HSE06 + spin-orbit coupling run on Zn4InGaO7 (P63/mmc), holes finished: thermoelectric power at 600 K and a carrier density of 1e+18 cm⁻³ = 745 uV/K, thermoelectric power at 600 K and a carrier density of 1e+19 cm⁻³ = 546 uV/K, thermoelectric power at 600 K and a carrier density of 1e+20 cm⁻³ = 348 uV/K, thermoelectric power at 600 K and a carrier density of 1e+21 cm⁻³ = 152 uV/K
r²SCAN + spin-orbit coupling run on Sc4Co2NiIr (R-3m) finished: Co orbital moment for magnetization along the c axis = 0.042 Bohr magnetons, Ir orbital moment for magnetization along the c axis = 0.039 Bohr magnetons, μ_orb of Co (spins ∥ a) = 0.043 Bohr magnetons